Crystal	Space group	Case	Functional	Remark	Result
orthorhombic chromium monoboride	-	(100) face, film thickness 7.2 Å	r2SCAN+SOC	doubtful	density of states within about 0.2 eV of the Fermi level 0.783 states/eV per atom; largest spin moment on one atom 2.812 μB; largest orbital moment on one atom, in size 0.011 μB
WSc₆O₁₂	R-3, rhombohedral	sodium at the scandium position, Na doping level: 16.7%	r²SCAN	-	lattice constant a 9.330 Å; lattice constant c 8.846 Å; mean distance from the doped site to its 6 nearest neighbours 2.337 Å; change in volume per atom 1.858 %
NbCu₃S₂Te₂	Cmm2, orthorhombic	iodine at the tellurium position, 1/8 substitution	MACE-MPA-0 (machine-learned potential)	-	substitution energy 0.1 eV
Ru3Ir	P63/mmc	-	r²SCAN	-	density of states within about 0.2 eV of the Fermi level 0.841 states/eV per atom
alpha-CuI₂O₆	-	gold at the copper position, 1/4 substitution	r²SCAN	-	lattice constant a 5.723 Å; lattice constant b 5.072 Å; lattice constant c 9.466 Å; mean distance from the doped site to its 4 nearest neighbours 2.131 Å; change in volume per atom 2.974 %
RuIr₂TaSi₂	I4mm, tetragonal	-	GGA-PBEsol	-	transverse speed of sound in a polycrystal 3.092 km/s; elastic Debye temperature 430.6 K
magnesium aluminate	I4₁/amd, tetragonal	palladium at the magnesium position, 1/4 substitution	DD-r2SCANH	doubtful: the run may have ended in a false, metastable or unconverged electronic or spin state	computed widest gap near the Fermi level 1.838 eV; computed gap between filled and empty levels 0.000 eV
InAg	-	film with its surfaces parallel to the (100) planes, slab thickness of about 13 Å, indexed in the ordered cell, In atoms nearest the surface replaced with Al	HSE	doubtful	density of states within about 0.2 eV of the Fermi level 0.245 states/eV per atom
HfZnN₂	R-3m, rhombohedral	(11-20) face, film thickness 6.6 Å	HSE	-	computed smallest direct gap 2.853 eV
Sn2Si5CGe6	P1	neutral Si interstitial, 28-atom cell, from the pure elements	GGA-PBEsol	-	formation energy 0.6 eV
NiAg2Cu5	Pmmm	neutral C interstitial, 32-atom cell, from the pure elements	r²SCAN	-	formation energy 1.2 eV
ScNi4Cu	F-43m	neutral Cu vacancy, 24-atom cell	OFR2	-	density of states within about 0.4 eV of the Fermi level 0.942 states/eV per atom
Ni₂Ge₃O₈	C2/m, monoclinic	-	r²SCAN	-	largest spin moment on one atom 1.676 μB
Sc₄CSeS₂	Cmmm, orthorhombic	-	GGA-PBEsol	-	bulk modulus 114 GPa
PdScP	P-62m, hexagonal	(10-10) face, film thickness 22.6 Å	GGA-PBEsol	-	work function 3.0 eV
TaNb4Mo5	P4/mmm	(110) surface, 4.5 Å film	GGA-PBEsol	-	surface energy 2.9 J/m2
In₅NAs₃Sb	R3m, rhombohedral	-	r²SCAN	-	formation energy -0.1 eV/atom
TiAu2	I4/mmm	Pt substituting for Ti, 1 in 9	r2SCAN+rVV10	-	substitution energy 2.1 eV
Cr3WMo2C6	P3m1	neutral C vacancy (site 2 of 6), 48-atom cell	r²SCAN	-	density of states within about 0.4 eV of the Fermi level 0.309 states/eV per atom
HgAg₂GeSe₃Te	Cm, monoclinic	copper at the silver position, 1/8 substitution	r²SCAN	-	substitution energy -0.1 eV
MoW₃S₄Te₄	Cm, monoclinic	free-standing 2D crystal, 2L	optB88-vdW	-	ionization energy 5.1 eV
SnRh₃	P6₃/mmc, hexagonal	(10-10) face, film thickness 4.8 Å	HSE	doubtful: it includes the strain energy of another functional's geometry	surface energy 1.6 J/m2
CoCsF₃	P6₃/mmc, hexagonal	(11-20) face, film thickness 6.2 Å	HSE	-	mean distance to the nearest neighbour 2.203 Å; distance between the film's outermost nuclei 5.176 Å; shortest distance between two atoms 1.999 Å
NiInO₃	R3c, rhombohedral	-	PET-OMat-S (machine-learned potential)	-	lowest optical phonon at the zone centre (negative if imaginary) 100.9 cm⁻¹